r²SCAN+U run on triclinic Mn5In3O12 (P1, #1) finished: mean Bader charge on manganese atoms = 1.81 e, mean Bader charge on indium atoms = 1.97 e, mean Bader charge on oxygen atoms = -1.24 e
r²SCAN run on orthorhombic BaCa2Au4 (Immm, #71) finished: B_0 = 52 GPa